Simulation summary

crystal, case, functional, remark, "nearest-neighbour Au–C distance, charge state +1 [Å]", "Δr(Au) from the lattice site, q = +1 [Å]"
cubic diamond (carbon), substitutional gold dopant, r2SCAN, this charge state isn't settled, 1.88, 0.04